r²SCAN+rVV10 run on orthorhombic Br5Fr4Rb (space group No. 71) finished: distance to the convex hull = 51 meV atom⁻¹, crystal density = 4.77 g/cm^3, formation enthalpy with spin-orbit coupling = -1.940 eV per atom